At the RPBE on r²SCAN geometries level, the recoil ejection of Cl from the surface of chlorinated m-HfO2(-111) with 2.3 terminal Cl and 6.9 bridging Cl per nm² (kick along the outward normal to the Cl atom, which has 3 Cl-Hf bonds to the surface and lies 0.47 Å below the highest atom, 1.31 nm² cell at 0 K) (remark: not checked against measurements) shows a rigid dissociation energy for loss of neutral Cl (no atoms relaxed) of 4.39 eV. According to HSE06 on r²SCAN geometries, the recoil ejection of SiI from the surface of I-substituted H:Si(100)-(2×1) (5.1 I/nm² replacing H, originally one H per dimer atom) (kick along the outward normal to the group SiI as a whole, which has 3 Si-Si bonds to the surface and whose Si lies 2.35 Å below the highest atom, 1.18 nm² cell at 0 K) (remark: the same calculation in r2SCAN missed its lab check on differences between elements' cohesive energies) has an energy required to fully detach neutral SiI without re-optimisation of either fragment of 6.14 eV. According to HSE06 on r²SCAN geometries, the recoil ejection of GeBr from the surface of initially clean asymmetric-dimer Ge(100)-p(2×2) with Br added to a coverage of 6.3 × 10¹⁴ atoms/cm² (kick along the outward normal to the group GeBr as a whole, which has 3 Ge-Ge bonds to the surface and whose Ge lies 2.18 Å below the highest atom, 1.28 nm² cell at 0 K) (remark: the same calculation in r2SCAN missed its lab check on differences between elements' cohesive energies) has an energy required to fully detach neutral GeBr without re-optimisation of either fragment of 4.83 eV.